First-principles data

| Formula | System | Theory | Remark | net growth per cycle (GPC) of Al at 400 °C [atoms/nm²] | net growth per cycle (GPC) of Ru at 400 °C [atoms/nm²] |
|---|---|---|---|---|---|
| thermally driven ALD of RuAl on (100)-oriented, Al-terminated RuAl with [Ru(acac)3] pulsed first, Al(CH3)2Cl second and H2 third | doses: 10 Pa for 2 s then 100 Pa for 10 s then 100 Pa for 10 s, with 5 s purges, acac: acetylacetonate | a mean-field microkinetic model on optB88-vdW//rev-vdW-DF2 (worse than guessing on published processes) | this model missed its lab check; the model has no sink for the precursor's carbon, so any that stays limits growth; saturation is unsure, as dense layers rebuild the surface; no growth of RuAl, with solid Al2O3 favoured; that may be false, as this functional puts deposition too far uphill | 0.00 | 0.00 |